First-principles data

- amorphous SiO2 with a free OH density of 1.4 nm⁻², etch step (*O)SiF3 + HF(g) + NH3(g) → *OH + NH3(g) + SiF4(g) (HF breaking the last Si-O back bond, with NH3 as the proton's relay; once the site has reacted with 2 HF), Si site, reactant r(Si-F) = 1.56, 1.57, 1.58 Å and r(Si-O) = 1.59 Å, rupture of the 1.59 Å bond, A_cell = 1.45 nm²: r²SCAN+rVV10 (remark: one patch of a glass that a learned potential made; one site of one small amorphous model; the surface is metastable, as it has a lower form) highest occupied level of the slab (before the step, relative to vacuum) -7.97 eV, lowest unoccupied level of the slab (before the step, relative to vacuum) -2.32 eV, highest occupied level of the slab (after the step, with any gaseous product gone, relative to vacuum) -7.60 eV, lowest unoccupied level of the slab (after the step, with any gaseous product gone, relative to vacuum) -1.95 eV